{"compound": "AgBiCuO3", "space_group": "Pc, no. 7", "method": "SevenNet-0+D3(BJ) (machine-learned potential)", "energy of formation [eV per atom]": -0.69}